Calculated properties

formula; system; functional; remark; result
t-phase HfO2 (space group P42/nmc); clamped to the polar phase's (001) plane at 0% biaxial strain, in its own lowest orientation; r2SCAN+rVV10; -; "mean Born effective charge of Hf 5.26 e; mean Born effective charge of O -2.63 e"
amorphous In-Ga oxide (In:Ga = 3:1); "O atom (bonded to 2 In and 1 Ga; 3.19 Å from the defect) (the lower in coupling of 2 such) at an O vacancy (charge 0; the missing O was bonded to 3 In and 1 Ga; nearest metals In at 1.9 Å, In at 2.2 Å, In at 2.5 Å, Ga at 3.1 Å and Ga at 3.5 Å)"; HSE06 on r2SCAN geometries; "such values missed their lab check; a learned potential made the glass; it may ionize in a larger cell; includes a lasting rearrangement of the glass"; quadrupole coupling C_Q of ¹⁷O 4.89 MHz
N diffusion along the fcc Rh Σ3[1-10](111) STGB; -; r²SCAN; this method missed its lab check; segregation energy from its most stable site in bulk Rh (negative if bound) 0.00 eV
Li/Si co-substituted wurtzite AlN with cation-site fractions of 2.08% Li and 4.17% Si; stress-free, one quasi-random Al45Si2LiN48 cell, single domain; GGA-PBEsol; not checked against measurements; "elastic constant C11 371 GPa; elastic constant C12 133 GPa; elastic constant C13 105 GPa; elastic constant C33 345 GPa; elastic constant C44 110 GPa"